First-principles data

| Formula | System | Theory | Remark | Change in adsorption energy from the clean surface (positive if weaker) [eV] |
|---|---|---|---|---|
| HCO(ads) on Ru(10-15) with an initial EtCp coverage of 1.8 per nm² | surface cell area 1.69 nm² | optB88-vdW//rev-vdW-DF2 | the same calculation in rev-vdW-DF2 missed its lab check on clean surfaces; the clean surface's cell may differ in width | 0.03 |